Within r2SCAN meta-GGA, calcium metavanadate (CaV<sub>2</sub>O<sub>6</sub>) (C2/m, No. 12) is found to have a magnetization M of 0.0 μB/atom.
TaGeAs (Pnma, No. 62) was studied in r2SCAN meta-GGA, where its magnetization M equals 0.0 μB/atom.
ScAlW3O12 (P213) was studied in DFT (PBEsol), where its magnetization M equals 0.0 μB/atom.
PbGa<sub>15</sub>RhSn<sub>7</sub>O<sub>40</sub> (P1, No. 1) was studied in r2SCANh, where its magnetization M equals 0.0 μB/atom.
Within r2SCAN meta-GGA, CaHf<sub>4</sub>Ge<sub>4</sub> (P2<sub>1</sub>/c, No. 14) is found to have a magnetization M of 0.0 μB/atom.
sodium vanadium trioxide (NaVO<sub>3</sub>) (Cmcm, No. 63) was studied in r2SCAN+U+rVV10, where its magnetization M equals 0.0 μB/atom.
Within r2SCAN+U, MgMnV<sub>2</sub>O<sub>8</sub> (C2/m, No. 12) (remark: the magnetic order is undecided) is found to have a magnetization M of 0.2 μB/atom.
Within r2SCAN meta-GGA, Li<sub>2</sub>Co<sub>12</sub>Ni<sub>7</sub> (P2/m, No. 10) (remark: the magnetic order is undecided) is found to have a magnetization M of 1.2 μB/atom.
Ac<sub>2</sub>Zn<sub>2</sub>O<sub>5</sub> (Pnma, No. 62) was studied in r2SCAN+U, where its magnetization M equals 0.0 μB/atom.
Within HSE06 hybrid DFT, Ni<sub>2</sub>Cu<sub>2</sub>Zn<sub>3</sub>Sn (P-4m2, No. 115) is found to have a magnetization M of 0.0 μB/atom.
TaN<sub>2</sub>H<sub>2</sub> (R-3m, No. 166) was studied in vdW-DF-cx, where its magnetization M equals 0.0 μB/atom.
Within r2SCAN+rVV10, PrLuO<sub>3</sub> (Pnma, No. 62) (remark: 4f moments left out) is found to have a magnetization M of 0.0 μB/atom.